First-principles data

With DFT-r2SCAN, we obtain for the oxygen-vacancy–fluorine complex near the interface of m-HfO2(001) grown on a-SiO2 (at a depth of 6.2 Å in amorphous SiO2 from interface 1) (remark: one site in one model; the same calculation in HSE06 missed its lab check) a transition level above valence band of monoclinic HfO2 (+1/-1) of 3.72 eV.